Simulation summary

Crystal; Space group; Method; Result
Al2GaN3; R3; DFT-PBEsol; V/N 10.8 Å³/atom
Mg2ORaS2; Immm; HISS; calculated minimum direct energy gap 3.731 eV